Computed values

sodium silver calcium chloride NaAgCaCl4 (No. 74); r2SCAN+rVV10; effective electron mass in the b direction: 0.43 m_e; electron effective mass along c: 0.44 m_e; electron effective mass along the a axis: 0.45 m_e
C11H17N5O5 (No. 5); r2SCAN+rVV10; effective electron mass in the b direction: 3.6 m_e; effective electron mass along a*: 42 m_e
Sr2Cr2F10·H2O (No. 64); r2SCAN+U; electron effective mass along the a axis: 0.69 m_e
rubidium silver plutonium telluride Rb2Ag2PuTe4 (No. 12); r2SCAN+rVV10; m_e* at 4° from a: 2.1 m_e; effective electron mass in the b direction: 6.1 m_e; electron effective mass in a direction tilted 4 degrees from the perpendicular to the ab plane: 14 m_e
SrHf4(PO4)6 (No. 148); DFT-r2SCAN; electron effective mass in the ab plane: 9.4 m_e; electron effective mass along c: 9.8 m_e
TaICl3 (No. 71); r2SCAN+rVV10; electron effective mass along c: 2.7 m_e; effective electron mass in the b direction: 3.2 m_e; electron effective mass along the a axis: 3.3 m_e
Cd2PCl2 (No. 14); DFT-r2SCAN; effective mass m_n* for electrons 4° away from [10−1]: 0.38 m_e; effective mass m_n* for electrons 3° away from [101]: 0.81 m_e; effective electron mass in the b direction: 0.89 m_e
Pb3Ga3SbSi2O14 (No. 150); DFT-r2SCAN; electron effective mass in the ab plane: 0.50 m_e; electron effective mass along c: 0.63 m_e
CaS2O6 (No. 146); r2SCAN+rVV10; electron effective mass in the ab plane: 0.70 m_e; electron effective mass along c: 5.2 m_e
radium praseodymium niobium oxide Ra2PrNbO6 (No. 12); DFT-r2SCAN; effective electron mass in the b direction: 0.54 m_e; electron mass 3° off the c-axis: 0.55 m_e; effective mass of electrons at an angle of 3° to the normal of the (100) plane: 1.2 m_e
C6H18Mn2O16 (No. 2); r2SCAN+U+rVV10; effective mass m_n* for electrons 17° away from [101]: 5.4 m_e; effective mass of electrons at an angle of 4° to the crystallographic b axis: 14 m_e
praseodymium scandium rhodium oxide Pr2ScRhO6 (No. 14); DFT-r2SCAN; electron effective mass in a direction tilted 3 degrees from the perpendicular to the ab plane: 0.75 m_e; m_e* at 3° from a: 1.5 m_e; effective electron mass in the b direction: 1.6 m_e
NaSr2AlAs3 (C2/m); r2SCAN+rVV10; electron effective mass along the a axis: 0.17 m_e; effective electron mass in the b direction: 0.84 m_e
LaCuTe2 (P2/m); r2SCAN+rVV10; effective mass of electrons at an angle of 20° to the normal of the (100) plane: 0.28 m_e; electron mass 20° off the c-axis: 0.44 m_e; effective electron mass in the b direction: 0.54 m_e
Li2BaGeTe4 (No. 121); r2SCAN+rVV10; electron effective mass in the ab plane: 0.34 m_e; electron effective mass along c: 0.28 m_e
orthorhombic PrCrO3; r2SCAN+U; effective electron mass in the b direction: 0.77 m_e; electron effective mass along c: 1.4 m_e; electron effective mass along the a axis: 1.4 m_e
FeBrCl (No. 36); r2SCAN+U+rVV10; electron effective mass along the a axis: 0.80 m_e; effective electron mass in the b direction: 6.6 m_e
gold rhodium selenide AuRhSe2 (No. 166); DFT-r2SCAN; electron effective mass in the ab plane: 0.35 m_e; electron effective mass along c: 0.22 m_e
C6H6AgClO4 (No. 63); r2SCAN+rVV10; electron effective mass along c: 0.46 m_e; electron effective mass along the a axis: 1.5 m_e; effective electron mass in the b direction: 2.0 m_e
barium lead sulfide BaPb5S6 (No. 12); r2SCAN+rVV10; electron mass 14° off the c-axis: 0.20 m_e; effective electron mass in the b direction: 0.26 m_e; effective mass of electrons at an angle of 14° to the normal of the (100) plane: 0.34 m_e
CaZrSe3 (Pnma); r2SCAN+rVV10; effective electron mass in the b direction: 0.28 m_e; electron effective mass along the a axis: 0.87 m_e; electron effective mass along c: 1.4 m_e
potassium neodymium yttrium selenide K3NdY2Se6 (No. 12); r2SCAN+rVV10; effective electron mass in the b direction: 0.48 m_e; electron effective mass along the a axis: 0.48 m_e; m_e* (⊥ ab): 0.73 m_e
YCrF6 (C2/m); r2SCAN+U+rVV10; electron mass 2° off the c-axis: 2.9 m_e; effective mass of electrons at an angle of 2° to the normal of the (100) plane: 4.9 m_e; effective electron mass in the b direction: 6.8 m_e
Ni2ScSbO6 (No. 146); r2SCAN+U; electron effective mass in the ab plane: 0.48 m_e; electron effective mass along c: 0.53 m_e